r²SCAN run on CaAl2As2 (R-3m), +3.6% shear strain between [1-100] and [11-20] finished: energy relative to the unstrained cell = 4.884 meV/atom, shear stress = 1.864 GPa
HSE run on TiRuSi (Pnma, No. 62), uniaxial strain ∥ [010]: +1% finished: energy relative to the unstrained cell = 0.901 meV/atom, uniaxial stress, positive in tension = 2.074 GPa
PET-OMat-S (machine-learned potential) run on K2LiScBr6 (I4/m, No. 87), +1.5% (001) biaxial strain, out-of-plane dimension fixed finished: energy relative to the unstrained cell = 1.582 meV/atom, mean in-plane stress, positive in tension = 0.531 GPa
r²SCAN run on AgCdHgBSe4 (I-4, No. 82), +3% strain along the [100] axis, no transverse cell relaxation finished: energy relative to the unstrained cell = 5.090 meV/atom, uniaxial stress, positive in tension = 2.280 GPa
PET-OMat-S (machine-learned potential) run on LaPtIn4Ga2 (P4/mmm, No. 123), biaxially strained by -1.5% in the (001) plane finished: energy relative to the unstrained cell = 2.314 meV/atom, mean in-plane stress, positive in tension = -1.036 GPa
PET-OMat-S (machine-learned potential) run on Ag9InSn2 (P-6m2, No. 187), biaxially strained by +1.5% in the (0001) plane finished: energy relative to the unstrained cell = 2.875 meV/atom, mean in-plane stress, positive in tension = 1.245 GPa
r2SCAN+rVV10 run on rhombohedral graphite (C) (R-3m), -1% uniaxial strain along [0001] finished: energy relative to the unstrained cell = 0.191 meV/atom, uniaxial stress, positive in tension = -0.449 GPa
PET-OMat-S (machine-learned potential) run on ordered Sc2In0.5Al0.25Ga0.25 (Imm2, No. 44), biaxially strained by +1.5% in the (100) plane finished: energy relative to the unstrained cell = 3.614 meV/atom, mean in-plane stress, positive in tension = 1.631 GPa
GGA-PBEsol run on Sn2Sb2Te3S2 (Cm, No. 8), -4.5% (100) biaxial strain, out-of-plane dimension fixed finished: energy relative to the unstrained cell = 47.37 meV/atom, mean in-plane stress, positive in tension = -5.906 GPa
PET-OMat-S (machine-learned potential) run on In6N2P3Sb (Pm), +1% biaxial strain in the (010) plane finished: energy relative to the unstrained cell = 1.825 meV/atom, mean in-plane stress, positive in tension = 1.202 GPa
SevenNet-0 (machine-learned potential) run on HfO2 (Pbcn, No. 60), uniaxial strain ∥ [001]: -0.75% finished: energy relative to the unstrained cell = 0.454 meV/atom, uniaxial stress, positive in tension = -1.560 GPa
rigid-ion Morse (force field) run on ordered MgGe0.5Si0.5O3 (Cc, No. 9), uniaxial strain ∥ [001]: +2.4% (remark: doubtful: this method may have relaxed the cell to another structure than the given one) finished: energy relative to the unstrained cell = 3.074 meV/atom, uniaxial stress, positive in tension = 3.628 GPa
CHGNet 0.3.0 (machine-learned potential) run on trigonal BaSi2 (P-3m1), -3% uniaxial strain along [1-100], other dimensions held finished: energy relative to the unstrained cell = 5.914 meV/atom, uniaxial stress, positive in tension = -2.461 GPa
MACE-MPA-0+D3(BJ) (machine-learned potential) run on Zn7S3Se4 (Imm2, No. 44), biaxially strained by -1% in the (001) plane finished: energy relative to the unstrained cell = 0.960 meV/atom, mean in-plane stress, positive in tension = -0.731 GPa
r²SCAN run on SrZrO3 (Pnma, No. 62), biaxially strained by +2% in the (100) plane finished: energy relative to the unstrained cell = 10.04 meV/atom, mean in-plane stress, positive in tension = 5.607 GPa
MACE-MPA-0 (machine-learned potential) run on Mg3Pd4Ga2 (P-3m1, No. 164), biaxially strained by -2.4% in the (0001) plane finished: energy relative to the unstrained cell = 13.06 meV/atom, mean in-plane stress, positive in tension = -5.707 GPa